Calculated properties

DFT-r2SCAN gives ordered Mg2Zn0.5Hg1.5La in Amm2 a heat of formation of -0.39 eV per atom.
AM05 gives Pd2Cd5Ag in Cmmm (remark: doubtful: it includes the strain energy of another functional's geometry) a heat of formation of -0.22 eV per atom.
SevenNet-l3i5 (machine-learned potential) predicts that Sb3Ga2N4As in R3m has a heat of formation of 0.25 eV per atom.
DFT-HSE06 gives ordered Hf1.5Zr0.5NbN3 in P-6m2 (remark: doubtful: it includes the strain energy of another functional's geometry) a heat of formation of -1.55 eV per atom.
DFT-r2SCAN predicts that ZrCo2BSi in I4mm has a heat of formation of -0.66 eV per atom.
BLYP gives Co2SnGe2 in P-3m1 a heat of formation of 0.15 eV per atom.
DFT-PBEsol predicts that ordered AgCl0.75Br0.25 in I-42m has a heat of formation of -0.40 eV per atom.
PBEsol+SOC gives HfSi4C5 in P3m1 (remark: doubtful: it includes the strain energy of another functional's geometry) a heat of formation of -0.14 eV per atom.
PET-OMat-S (machine-learned potential) gives Fe2NiGa in F-43m a heat of formation of -0.17 eV per atom.
SCAN predicts that MgPd5As in P4/mmm (remark: doubtful: it includes the strain energy of another functional's geometry) has a heat of formation of -0.58 eV per atom.
As measured, TiTe2 (P-3m1) has a formation enthalpy of -50.9 kcal/mol. r2SCAN+SOC gives TiTe2 in Pbcn (remark: doubtful: it includes the strain energy of another functional's geometry) a heat of formation of -0.72 eV per atom.
MACE-MPA-0 (machine-learned potential) predicts that Ti2FeZn3 in R-3m has a heat of formation of -0.12 eV per atom.
TPSS predicts that KInSe2 in I-4m2 has a heat of formation of -0.91 eV per atom.
DFT-PBEsol gives ordered Rb0.5K0.5Sr0.75Ca0.25As in Fmm2 a heat of formation of -0.79 eV per atom.
DFT (LDA) gives In6AlP7 in R3m (remark: doubtful: it includes the strain energy of another functional's geometry) a heat of formation of -0.26 eV per atom.
DFT-r2SCAN predicts that YSc2Al2N5 in I4/mmm has a heat of formation of -1.56 eV per atom.
DFT-HSE06 gives SnB2TiS6 in R-3 a heat of formation of -0.62 eV per atom.
PET-OMat-S (machine-learned potential) predicts that Cd3HgS3Se in R3m has a heat of formation of -0.51 eV per atom.
PET-OMat-S+D3(BJ) (machine-learned potential) predicts that ordered Cs1.5K0.5AuP in Pm has a heat of formation of -0.45 eV per atom.
MS1 predicts that BaCdBO3F in P-6 has a heat of formation of -2.52 eV per atom.
r2SCAN+SOC gives Cd4Hg3S6Se in R3m (remark: doubtful: it includes the strain energy of another functional's geometry) a heat of formation of -0.58 eV per atom.
LAK gives spinel CdIn2O4 in Fd-3m (remark: doubtful: it includes the strain energy of another functional's geometry) a heat of formation of -1.86 eV per atom.
DFT-PBEsol predicts that K6Hg3O in C2/m has a heat of formation of -0.43 eV per atom.
DFT-r2SCAN gives Sc4C2SbP in P-6m2 a heat of formation of -0.99 eV per atom.